{"compound": "ZrSi2(021) [Cmcm]/Mg2Sn(111) [Fm-3m]", "method": "r2SCAN+rVV10", "shortest nearest-neighbour distance across the interface [Å]": 2.57, "interface dipole potential [eV]": 1.76}
{"compound": "ScSi on CdZnTe2(001)", "method": "r2SCAN with HSE06 band edges", "remark": "this method failed a lab check: a barrier's change between two contacts on one III–V crystal; this method failed a lab check: a barrier's change between two nitrides or other such compounds on Si or Ge", "n-type Schottky barrier [eV]": 0.59, "p-type Schottky barrier [eV]": 0.89}
{"compound": "Nb2AlC(0001) [P6_3/mmc]/Co2MnSi(111) [Fm-3m]", "method": "r2SCAN+rVV10", "work of separation [J/m^2]": 4.91, "shortest nearest-neighbour distance across the interface [Å]": 2.28, "contact potential difference [eV]": 1.03}
{"compound": "Hf(10-11) [P6_3/mmc]/CdAs2(110) [I4_122]", "method": "r2SCAN+rVV10", "remark": "this method failed a lab check: work of separation", "work of separation [J/m^2]": 3.00}
{"compound": "AuZn/ZnO(0001) Schottky junction", "method": "r2SCAN with HSE06 band edges", "remark": "this method failed its lab check", "n-type Schottky barrier [eV]": 0.19, "p-type Schottky barrier [eV]": 2.31}
{"compound": "PdCu3/ZnO(000-1) Schottky junction", "method": "r2SCAN", "areal energy density of the interface [J/m^2]": 1.33}
{"compound": "HfSi/InAlAs2(110) Schottky junction", "method": "r2SCAN", "areal energy density of the interface [J/m^2]": 1.07}
{"compound": "HgCdTe2(100) [P-4m2] [zincblende (110)]/AgI(110) [F-43m], coincidence cell 2", "method": "r2SCAN+rVV10 with dielectric-dependent hybrid r2SCAN band edges", "remark": "not checked against measurements", "barrier height for holes going from HgCdTe2 to AgI [eV]": 0.96, "barrier height for electrons going from AgI to HgCdTe2 [eV]": -1.51}
{"compound": "TaSn2/Ge(110) Schottky junction", "method": "r2SCAN", "areal energy density of the interface [J/m^2]": 0.80}
{"compound": "Al3W/HfSiO4 gate stack", "method": "r2SCAN", "remark": "a learned potential made the glass", "vacuum work function of the electrode cleaved from the insulator [eV]": 4.216, "unrelaxed W_sep [J/m^2]": 0.990}
{"compound": "Pca21 Bi2MoO6(120) on Cm ScAl3N4(010) [wurtzite (11-20)]", "method": "r2SCAN+rVV10", "work of separation [J/m^2]": 1.64, "shortest nearest-neighbour distance across the interface [Å]": 1.79, "interface dipole potential [eV]": 0.14}
{"compound": "InP/InGaP (In content 68.75%) grown on InP(110)", "method": "HSE06 with spin–orbit coupling", "barrier height for electrons going from InP to In0.6875Ga0.3125P [eV]": -0.049, "barrier height for holes going from InP to In0.6875Ga0.3125P [eV]": -0.106, "calculated energy gap of InP [eV]": 1.384, "calculated energy gap of In0.6875Ga0.3125P [eV]": 1.230}
{"compound": "P63mc GaN(11-20) on R-3m CdCN2(01-12)", "method": "r2SCAN+rVV10", "work of separation [J/m^2]": 0.80, "shortest nearest-neighbour distance across the interface [Å]": 2.01, "interface dipole potential [eV]": 0.65}
{"compound": "BaZr0.25Sn0.75O3/BiScO3 grown on PrScO3(001)", "method": "a dielectric-dependent hybrid with spin–orbit coupling", "remark": "this method failed a lab check: barrier for electrons", "barrier height for electrons going from BaZr0.25Sn0.75O3 to BiScO3 [eV]": -0.224}
{"compound": "Ti3AlC(100) [Pm-3m]/Tb(10-10) [P6_3/mmc]", "method": "r2SCAN+rVV10", "work of separation [J/m^2]": 2.54, "shortest nearest-neighbour distance across the interface [Å]": 2.45, "contact potential difference [eV]": 1.02}
{"compound": "Hf2Ni/diamond(100) Schottky junction", "method": "r2SCAN", "areal energy density of the interface [J/m^2]": 2.67}
{"compound": "LaZn/4H-SiC(0001) Schottky junction", "method": "r2SCAN with HSE06 band edges", "remark": "this method failed its lab check", "n-type Schottky barrier [eV]": 1.30, "p-type Schottky barrier [eV]": 1.84}
{"compound": "C(0001) [P6_3/mmc]/SrGeTeO6(11-22) [P312]", "method": "r2SCAN+rVV10", "shortest nearest-neighbour distance across the interface [Å]": 2.91, "interface dipole potential [eV]": -0.17}
{"compound": "P-1 Fe3Al2Si3(001) on R-3 ZnPdF6(12-32)", "method": "r2SCAN+rVV10 with HSE06 band edges", "barrier height for holes going from Fe3Al2Si3 to ZnPdF6 [eV]": 2.92, "barrier height for electrons going from ZnPdF6 to Fe3Al2Si3 [eV]": 0.02}
{"compound": "Fm-3m CoSi2(111) on R-3m RbLuO2(10-14)", "method": "r2SCAN+rVV10 with HSE06 band edges", "remark": "this method failed a lab check: a barrier's change between two metals on one substrate", "n-type Schottky barrier [eV]": 2.48, "p-type Schottky barrier [eV]": 2.69}
{"compound": "Sn(110) [I4_1/amd]/LaOS(111) [Cmce]", "method": "r2SCAN+rVV10", "remark": "this method failed a lab check: work of separation", "work of separation [J/m^2]": 0.51}
{"compound": "amorphous Si0.8Sc0.2O1.9 on GaN", "method": "r2SCAN", "remark": "a learned potential made the glass", "density ρ of the insulating film [g/cm³]": 2.397, "optical permittivity of the dielectric": 2.375}
{"compound": "AlGaAs2(100) [P-4m2] [zincblende (110)]/TiPtGe(100) [F-43m]", "method": "r2SCAN+rVV10 with HSE06 band edges", "barrier height for holes going from AlGaAs2 to TiPtGe [eV]": -0.30, "barrier height for electrons going from TiPtGe to AlGaAs2 [eV]": -0.05}
{"compound": "Ru(0001) coating on NbC(001)", "method": "r2SCAN+rVV10", "work of separation [J/m^2]": 3.74, "work of adhesion (capped at twice the metal surface energy) [J/m^2]": 3.74, "wetting angle θ [°]": 81, "interfacial spacing d [Å]": 2.09}
{"compound": "CuAlSe2(110) [I-42d]/ZnSe(110) [F-43m]", "method": "r2SCAN+rVV10 with HSE06 band edges", "barrier height for holes going from CuAlSe2 to ZnSe [eV]": 0.37}
{"compound": "Cu(001) on Ti2N(101) (anti-rutile structure)", "method": "r2SCAN+rVV10", "work of separation [J/m^2]": 2.84, "work of adhesion (capped at twice the metal surface energy) [J/m^2]": 2.84, "wetting angle θ [°]": 66, "interfacial spacing d [Å]": 2.07}
{"compound": "AgCuS(010) [Cmcm]/PbZrO3(100) [Pbam]", "method": "r2SCAN+rVV10", "work of separation [J/m^2]": 0.56, "shortest nearest-neighbour distance across the interface [Å]": 1.86, "interface dipole potential [eV]": 0.66}
{"compound": "SnS2 monolayer on a Zr(0001) electrode", "method": "r2SCAN+rVV10 with HSE06 band edges", "remark": "the sheet didn't stay whole; this method failed a lab check: a barrier's change between two contacts, against spectra", "n-type Schottky barrier [eV]": 1.233, "p-type Schottky barrier [eV]": 1.23}
{"compound": "Sr(001) coating on Li2O(111)", "method": "r2SCAN+rVV10", "interfacial spacing d [Å]": 2.77}
{"compound": "Pnma ZrGe(001) on I-42d AgGaTe2(110)", "method": "r2SCAN+rVV10 with HSE06 band edges", "remark": "this method failed a lab check: a barrier's change between two metals on one substrate", "n-type Schottky barrier [eV]": 0.30, "p-type Schottky barrier [eV]": 0.75}
{"compound": "HfSiO4(101) [I4_1/amd]/ZrO2(100) [P4_2/nmc]", "method": "r2SCAN+rVV10 with HSE06 band edges", "barrier height for holes going from HfSiO4 to ZrO2 [eV]": 0.01, "barrier height for electrons going from ZrO2 to HfSiO4 [eV]": 1.60}
{"compound": "PbTiO3(100) [P4mm]/BaTiO3(100) [Amm2]", "method": "r2SCAN+rVV10 with HSE06 band edges", "barrier height for holes going from PbTiO3 to BaTiO3 [eV]": 0.85, "barrier height for electrons going from BaTiO3 to PbTiO3 [eV]": 0.19}